DFT results

Q: What does r2SCAN give for MgNi6W [P4/mmm, No. 123]?
A: The DOS at EF is 0.17 per eV per atom.

Q: What does r2SCAN+rVV10 give for Bi3Pt2Sr3 [Cmcm, No. 63]?
A: The DOS at EF is 0.34 per eV per atom.

Q: What does r2SCAN give for CRh6Y2 [Fm-3m, No. 225]?
A: The DOS at EF is 0.68 per eV per atom.

Q: What does r2SCAN give for CaLaPt2P2 [P-3m1]?
A: The DOS at EF is 0.19 per eV per atom.

Q: What does r2SCAN give for NiAs-type nickel(II) telluride [P63/mmc, No. 194]?
A: The DOS at EF is 0.62 per eV per atom.

Q: What does r2SCAN+U give for Cs2F12NpV3 [C2/m, No. 12]?
A: The DOS at EF is 0.41 per eV per atom.

Task: estimate the r2SCAN result for Fe2Pd9Zn [P4/mmm, No. 123].
Answer: DOS at EF 0.70 per eV per atom

Task: estimate the r2SCAN result for Pd2RhSn4 [R-3m, No. 166].
Answer: DOS at EF 0.34 per eV per atom

Task: estimate the r2SCAN result for CaAgGe2 [P21/m].
Answer: DOS at EF 0.24 per eV per atom

Q: What does r2SCAN give for Y5RuGe2 [Pnma]?
A: The DOS at EF is 0.55 per eV per atom.

Q: What does r2SCAN give for La2MgNi4Sn3 [P-4m2, No. 115]?
A: The DOS at EF is 0.65 per eV per atom.

Q: What does r2SCAN give for Nb2Zn3Al3 [Pmmm]?
A: The DOS at EF is 0.28 per eV per atom.

Q: What does r2SCAN give for La2Zn3Al6 [P-62m]?
A: The DOS at EF is 0.26 per eV per atom.

Task: estimate the r2SCAN result for AgF12Rb4Zn3 [Im-3m, No. 229].
Answer: DOS at EF 0.24 per eV per atom

Q: What does r2SCAN+rVV10 give for Bi2SbTe3 [P-3m1, No. 164]?
A: The DOS at EF is 0.026 per eV per atom.

Q: What does r2SCAN give for Au3GaSn4Sr2 [P-4m2, No. 115]?
A: The DOS at EF is 0.32 per eV per atom.

Q: What does r2SCAN give for Sc4TiPd5 [P4/mmm]?
A: The DOS at EF is 0.76 per eV per atom.

Q: What does r2SCAN give for Gd2Ge2OSr2 [I4/mmm, No. 139]?
A: The DOS at EF is 0.10 per eV per atom.

Q: What does r2SCAN give for Al4AuCa2Pt3 [P-4m2, No. 115]?
A: The DOS at EF is 0.48 per eV per atom.

Q: What does r2SCAN give for HPPaRu [P4/nmm, No. 129]?
A: The DOS at EF is 0.55 per eV per atom.

Q: What does r2SCAN give for LaMgGeH [P4/nmm]?
A: The DOS at EF is 0.028 per eV per atom.

Task: estimate the r2SCAN result for GaMn3Ru4 [Pmmm, No. 47].
Answer: DOS at EF 0.57 per eV per atom

Q: What does r2SCAN give for MgRuAs [Pnma]?
A: The DOS at EF is 0.44 per eV per atom.

Task: estimate the r2SCAN result for Ba7CoCu7O24Sr [R3m, No. 160].
Answer: DOS at EF 0.62 per eV per atom

Task: estimate the r2SCAN result for Ag3Ge4InSr2 [P-4m2, No. 115].
Answer: DOS at EF 0.27 per eV per atom

Q: What does r2SCAN give for La3Al2 [Immm]?
A: The DOS at EF is 0.62 per eV per atom.

Task: estimate the r2SCAN result for CrGa5Ru6 [Immm, No. 71].
Answer: DOS at EF 0.74 per eV per atom

Q: What does r2SCAN give for Co3Sc2Sn [P63/mmc, No. 194]?
A: The DOS at EF is 0.54 per eV per atom.

Task: estimate the r2SCAN result for Al5Pd6 [Immm, No. 71].
Answer: DOS at EF 0.33 per eV per atom

Q: What does r2SCAN give for C2PtTi4 [Cmcm, No. 63]?
A: The DOS at EF is 0.45 per eV per atom.

Q: What does r2SCAN+rVV10 give for BiIn2Sn [Pmmn, No. 59]?
A: The DOS at EF is 0.41 per eV per atom.

Task: estimate the r2SCAN result for Sr5Ag2Sn [I4/mcm].
Answer: DOS at EF 0.50 per eV per atom